## lithium indium telluride in P-4m2, tetragonal
r²SCAN+rVV10 results
bulk modulus: 30 GPa